Simulation summary

Formula  Case  Theory  Remark  Initial-state Ga 1s binding-energy shift (relative to its element's mean in the defect-free film) [eV]  Initial-state Ga 1s binding-energy shift (relative to the same atom without the defect) [eV]
amorphous Ga-Zn mixed oxide with a molar Ga-to-Zn ratio of 5:1  Ga atom (bonded to 5 O; 3.65 Å from the defect) at an O vacancy holding one H (charge +1; as H on metal; the missing O was bonded to 3 Ga; nearest metals Ga at 1.9 Å, Ga at 2.0 Å, Ga at 2.1 Å, Ga at 3.0 Å and Ga at 3.5 Å)  DFT-r2SCAN  not checked against measurements; a learned potential made the glass; without the cell's charged background, about 0.2 eV higher per unit of positive charge; with the core hole its sign may differ  -0.55  -0.42
amorphous-phase Ga₂O₃  Ga atom (bonded to 4 O and 1 H; to 5 O without the defect; 2.08 Å from the defect) at an O vacancy holding one H (charge +1; as H on metal; the missing O was bonded to 3 Ga; nearest metals Ga at 1.9 Å, Ga at 2.1 Å, Ga at 2.1 Å, Ga at 3.0 Å and Ga at 3.2 Å)  DFT-r2SCAN  not checked against measurements; a learned potential made the glass; without the cell's charged background, about 0.2 eV higher per unit of positive charge; with the core hole its sign may differ  0.11  0.59